wurtzite ZnO (P63mc), In on Zn's site next to a vacancy of Zn, charge 0, spin 1/2, about C1 symmetry, nucleus: O with 4 Zn at 1.96 to 1.99 Å, 3.01 Å from the atom with the most spin
functional: DD-PBE0 on HSE06 geometries
isotropic part of the ¹⁷O hyperfine tensor: -3.95 MHz
axial component of the ¹⁷O hyperfine tensor, (A∥ − A_iso)/2: -5.95 MHz
¹⁷O CQ: -0.58 MHz
integrated spin magnetization in the atom's Voronoi volume: 0.032 electrons

the gas-phase dissociative electron attachment e⁻ + WCl2Br → WCl2⁻ + Br
functional: B2GP-PLYP-D3(BJ)//ωB97X-D3(BJ)
remark: not checked against measurements; includes a large, rough spin-orbit shift; a ground state's spin is unsure
0 K thermochemical threshold energy: 1.89 eV

amorphous InGaZnO4, O atom (neighbours Ga at 1.93 Å (which has 4 O), Zn at 1.96 Å (3 O), In at 2.13 Å (5 O), In at 2.48 Å (5 O); 2.03 Å from the defect) at an O vacancy (charge +2; the missing O was bonded to 2 In and 1 Zn; nearest metals In at 1.9 Å, In at 2.3 Å, Zn at 2.4 Å, Ga at 3.4 Å and Ga at 3.5 Å), 1 eV broadening, energy scale calibrated to ZnO's measured peak
functional: r2SCAN with a full core hole
remark: such values missed their lab check; a learned potential made the glass; includes a lasting rearrangement of the glass
O K-edge absorption onset at a cross section of 0.25 Mb: 532.10 eV
intensity-weighted mean energy of the O K-edge absorption (528–548 eV): 538.25 eV
O K-edge XAS peak position (1st of 2 peaks): 534.0 eV
O K-edge photoabsorption peak location (no. 2 of 2): 537.8 eV

vapor-phase conversion of HfF4 and SiH3 into HfF3 and SiH3F by an abstraction mechanism
functional: transition-state theory with Eckart tunneling on r2SCAN-D4//ωB97X-D3(BJ)
remark: not checked against measurements; strong spin-orbit coupling is left out
log₁₀[k∞(100 °C)/(cm³ molec⁻¹ s⁻¹)]: -17.7
log₁₀[k∞(200 °C)/(cm³ molec⁻¹ s⁻¹)]: -16.6
log₁₀[k∞(300 °C)/(cm³ molec⁻¹ s⁻¹)]: -15.9
log₁₀[k∞(400 °C)/(cm³ molec⁻¹ s⁻¹)]: -15.3

Mo atom occupying an Ta site in amorphous Ni50Ta50, mean over sites
functional: r²SCAN
remark: not checked against measurements; a learned potential made the glass; only 2 sites gave a value
energy of substitution with Mo and Ta chemical potentials taken from the bulk elements: 0.09 eV

AlN(11-20) clean surface, reaction Be (adatom) + Al (top layer) → Be (top layer) + Al (adatom) (an adatom's exchange into the top layer), 1.07 nm² cell
functional: rev-vdW-DF2//r2SCAN+rVV10
remark: not checked against measurements
ΔE_rxn: -0.66 eV

gas-phase reaction NiCp2 + HF → NiCpF + CpH
functional: ωB97M-V//PBE0-D3(BJ)
remark: not checked against measurements; unsure, as CCSD(T) disagrees; the barrier from the reactants' complex may be much higher
enthalpy of activation at 298 K (one step, relative to separated reactants): 65.5 kJ/mol
Δ‡G (one step, 298 K, 1 bar, from separated reactants): 100 kJ/mol
Δ‡G (one step, 500 K, 1 bar, from separated reactants): 125 kJ/mol
Δ‡G (one step, 700 K, 1 bar, from separated reactants): 150 kJ/mol

Hg2K (Imma), r2SCAN structure, axes a < b < c
functional: PBEsol
ballistic conductance per unit area across the (111) plane: 0.426 ×10¹⁵ S/m²

clean RuAl(110) with adsorbed O3, coverage 1.00 per nm², reacted: split into 3 × O (on Al and Ru), 2 O-O bonds opened
functional: r2SCAN+rVV10
net Bader charge on the adsorbate's original atoms: -3.67 e
work function shift upon adsorption: 0.36 eV

Ba2NaO (Cmme), r2SCAN structure, axes a < c < b
functional: HSE06
remark: without dispersion, so weakly bound layers or chains may lie too far apart
ballistic conductance per unit area across the (111) plane: 0.191 ×10¹⁵ S/m²

gaseous HfCpBr3, name: tribromo(cyclopentadienyl)hafnium
functional: binary-encounter-Bethe (BEB) theory on Hartree-Fock orbitals with an ωB97M-V threshold
remark: not checked against measurements; Hartree-Fock's electronic state may differ from DFT's
electron-impact TICS at 70 eV: 25.2 Å²
electron-impact TICS at 100 eV: 24.1 Å²
electron-impact TICS at 200 eV: 18.6 Å²
electron-impact TICS at 500 eV: 10.7 Å²
electron-impact TICS at 1000 eV: 6.42 Å²

an isolated pair of neutral C and Sr atoms, lowest electronic state found, relative to the separate atoms
functional: scalar-relativistic MP2
remark: not checked against measurements
interatomic potential energy U(r) at r = 1.5 Å: 3.401 eV
interatomic potential energy U(r) at r = 1.6 Å: 1.886 eV
interatomic potential energy U(r) at r = 1.8 Å: 0.362 eV
interatomic potential energy U(r) at r = 2 Å: -1.062 eV

gas-phase dissociation AlHPh → AlPh + H
functional: r2SCAN-D4//ωB97X-D3(BJ)
remark: not checked against measurements
BDE(0 K): 2.22 eV

an isolated pair of neutral He and V atoms, lowest electronic state found, the interaction energy over the bare nuclei's repulsion
functional: scalar-relativistic r2SCAN
remark: not checked against measurements; r2SCAN's free V atom has a configuration that isn't the lowest in CCSD(T)
screening function at r = 1.6 Å: 0.00165
screening function at r = 1.8 Å: 0.000823
screening function at r = 2 Å: 0.000528
screening function at r = 2.2 Å: 0.000404
screening function at r = 2.4 Å: 0.000322

gaseous ZrCl3(OPh), name: trichloro(phenoxo)zirconium
functional: binary-encounter-Bethe (BEB) theory on Hartree-Fock orbitals with an ωB97M-V threshold
remark: not checked against measurements; Hartree-Fock's electronic state may differ from DFT's
electron-impact TICS at 10 eV: 0.234 Å²
electron-impact TICS at 12 eV: 0.900 Å²
electron-impact TICS at 15 eV: 3.00 Å²
electron-impact TICS at 20 eV: 8.56 Å²
electron-impact TICS at 30 eV: 16.6 Å²
electron-impact TICS at 50 eV: 23.5 Å²

Zr(NEtMe)4 adsorbed on bare CoSi2(111), ending in a Si-Co-Si trilayer, coverage 0.91 per nm², intact
functional: r2SCAN+rVV10
energy cost of deforming the surface to its adsorbed geometry: 0.30 eV
distortion energy of the adsorbate, E_dist,ads: 3.44 eV
interaction energy between the distorted adsorbate and distorted surface: -7.55 eV
nonlocal dispersion component of E_ads: -1.50 eV